DFT results

the transition state in the aqueous cleavage of the Si-O bond of Si(CH3)3-OSi(OH)3 (a cluster model of a silylated oxide or low-k film) by water (helped by NH3), 3 further explicit waters, etchant at 1 mol/L, direct path with no adduct; at this point: Si-O forms, Si-O breaks and H transfer
functional: ωB97M-V/SMD//B3LYP-D4
Si–O(leaving group) Wiberg bond index: 0.41
IAO charge on the central Si atom: 1.50 e
IAO charge on the leaving O: -1.01 e
Wiberg bond order (WBO) of the forming silicon–oxygen bond: 0.38

second intermediate in the aqueous cleavage of the Si-O bond of SiF3-OSiF3 (a cluster model of SiO2) by F⁻, 3 further explicit waters, etchant at 1 mol/L, associative path; at this point: adduct
functional: ωB97M-V/SMD//B3LYP-D4
Si–O(leaving group) Wiberg bond index: 0.52
IAO charge on the central Si atom: 1.99 e
IAO charge on the leaving O: -1.04 e